DFT results

compound; symmetry; system; method; remark; result
extra Co atom in organosilicate glass (SiCOH) with one methyl group to each Si; -; Fermi level at the middle of the band gap; PBEsol on r²SCAN geometries; "not checked against measurements; the glass is a bond-switching model; a higher charge may be more stable"; preferred charge state 1 e
aluminum- and yttrium-doped Pca2_1 Hf₀.₅Zr₀.₅O₂ with the two dopants on 3.12% and 3.12% of the cation sites respectively and 1.56% of the O sites vacant for charge compensation; -; fully relaxed Hf₁₅Zr₁₅AlYO₆₃ supercell, one special quasi-random structure; r²SCAN+rVV10; -; "effective coordination number (ECN) of Al 4.9; mean bond length of aluminum atoms 1.882 Å; effective coordination number (ECN) of Hf 6.7; mean bond length of hafnium atoms 2.126 Å; effective coordination number (ECN) of Zr 6.5; mean bond length of zirconium atoms 2.140 Å"
reaction HCNH(g) + e⁻ → HCN(g) + H⁻(g); -; parent molecule: iminomethyl radical; PBE0-D3(BJ)//ωB97X-D3(BJ); not checked against measurements; reaction threshold energy from thermochemistry at 0 K 0.39 eV
isolated neutral Y–Xe atom pair; -; zero of energy at infinitely separated atoms, lowest electronic state obtained; scalar-relativistic CCSD(T); not checked against measurements; "pair interaction energy at an interatomic distance of 1.5 Å 50.18 eV; pair interaction energy at an interatomic distance of 1.6 Å 35.88 eV; pair interaction energy at an interatomic distance of 1.8 Å 18.58 eV; pair interaction energy at an interatomic distance of 2.2 Å 5.078 eV; pair interaction energy at an interatomic distance of 2.4 Å 2.607 eV; pair interaction energy at an interatomic distance of 2.6 Å 1.342 eV"
gaseous HfFCl⁻; -; doublet, anion of: chlorofluorohafnium; ωB97X-D3(BJ); -; "distance between Hf and F 1.960 Å; distance between Hf and Cl 2.449 Å; Cl-Hf-F bond angle 180 deg"
low-cristobalite SiO₂(101) carrying 4.9 surface-bound OCH₃ species per nm²; -; reaction OMe* + SiMe3(NMe2) → NMe2* + SiMe3(OMe) (SiMe3(NMe2) = (dimethylamino)trimethylsilane), surface cell area 1.63 nm²; ωB97M-V//r²SCAN+rVV10 with a CCSD(T) cluster correction; not checked against measurements; "reaction energy to the adsorbed products, relative to the separated reactants -0.46 eV; net reaction energy with reactants and products at infinite separation 0.03 eV; ΔE_des (gaseous product) 0.50 eV"
amorphous Ga-Zn oxide (Ga:Zn = 1:1); -; "O atom (bonded to 2 Ga and 1 Zn; 3.84 Å from the defect) at interstitial H (charge +1; as a hydroxyl; nearest metals Ga at 2.4 Å, Ga at 2.5 Å, Ga at 2.5 Å, Zn at 2.6 Å and Zn at 2.7 Å)"; HSE06 on r²SCAN geometries; "such values missed their lab check; a learned potential made the glass"; C_Q (e²qQ/h) of ¹⁷O -3.56 MHz
In-Ga-Zn oxide (amorphous, 2:1:1 metal atomic ratio); -; O atom (bonded to 2 In, 1 Ga and 1 Zn at 1.86 to 2.53 Å), defect-free, melt-quenched sample 6; LAK on r²SCAN geometries; "such values missed their lab check; a learned potential made the glass"; C_Q (e²qQ/h) of ¹⁷O -2.34 MHz
gas-phase dissociative electron attachment e⁻ + BCl2(NHMe) → BCl2⁻ + NHMe; -; -; r²SCAN-D4//ωB97X-D3(BJ); not checked against measurements; reaction threshold energy from thermochemistry at 0 K 4.14 eV
m-hafnium(IV) oxide; -; nearest-neighbor La_Hf–Va_O pair, O site, CN = 3 (Hf), d_avg = 2.08 Å, M = 0 μB (q = -1), 1 μB (q = -2); HISS; this method missed its lab check; "(-1/-2) defect level above the top of the valence band 6.25 eV; (-1/-2) defect level below the bottom of the conduction band 0.32 eV"
ordered Hf₀.₅Zr₀.₅O₂; Pc; nearest-neighbor W_Hf–Hᵢ pair, ordered alloy, lowest-energy configuration for each charge state; r²SCAN; "the supercell may bias an open shell's anisotropy; not checked against measurements"; "formation energy sensitivity to equibiaxial tensile strain in the (001) plane for the defect with charge 0, ∂E_form/∂ε -3 meV/%; strain derivative of the defect formation energy under uniaxial tension along [100], charge state 0 12 meV/%"
an isolated pair of neutral C and Ge atoms; -; lowest electronic state found, relative to the separate atoms; scalar-relativistic PBE0; not checked against measurements; "pair interaction energy at an interatomic distance of 0.4 Å 785.9 eV; pair interaction energy at an interatomic distance of 0.45 Å 555.6 eV; pair interaction energy at an interatomic distance of 0.5 Å 399.0 eV; pair interaction energy at an interatomic distance of 0.6 Å 217.5 eV; pair interaction energy at an interatomic distance of 0.7 Å 126.5 eV; pair interaction energy at an interatomic distance of 0.8 Å 76.72 eV"
InEt3 adsorbed on bare Cu(111); -; coverage 0.67 per nm², reacted: split into InC4H10 (on Cu) and C2H5 (on Cu), 1 In-C bond opened; r²SCAN+rVV10; "this method missed its lab check; other products may be lower"; reactive chemisorption energy, gas-phase reference (negative = exothermic) -2.08 eV
nickel disilicide (NiSi₂); -; (110) face, structure: fluorite (C1), reconstruction: none, vicinal to: (111), terrace termination: full Si-Ni-Si layer, edge termination: lowest in PBEsol energy at mid-range μ, least coordinated atom: Ni (CN 6), composition: stoichiometric; PBEsol; not checked against measurements; surface formation energy 1.32 J m-2
the gas-phase reaction SiH3(NSi2H6) + H2O → SiH2(NSi2H6)(OH) + H2; -; NSi2H6: disilylamido; ωB97M(2)//PBE0-D3(BJ); -; ΔH_rxn at 298 K -94.3 kJ mol⁻¹
SiO(ads) on CoAl(110) with Al/Co termination; -; -; detailed balance with unit sticking on optB88-vdW//rev-vdW-DF2; the same calculation in rev-vdW-DF2 missed its lab check on binding energies; "log10 of the desorption rate constant in s⁻¹ at 200 °C -11.7; log10 of the desorption rate constant in s⁻¹ at 300 °C -6.8; log10 of the desorption rate constant in s⁻¹ at 400 °C -3.4"